First-principles data

A phosphorus-on-silicon substitution in beta-Si3N4 (charge 0, spin 1/2, about C1 symmetry, nucleus: N with 1 P at 1.67 Å and 2 Si at 1.74 to 1.76 Å, 1.67 Å from the atom with the most spin) was studied in HSE06 (remark: this charge is never the stable one), where its isotropic ¹⁴N hyperfine coupling a equals 64.5 MHz, its axial ¹⁴N hyperfine coupling b (A∥ = a + 2b) equals 3.34 MHz, its quadrupole coupling eQVzz/h of ¹⁴N equals -2.50 MHz, its field-gradient asymmetry η equals 0.71, its net spin on the atom (in its Voronoi cell) equals 0.096 electrons and its net s spin on the atom (in its PAW sphere) equals 0.020 electrons.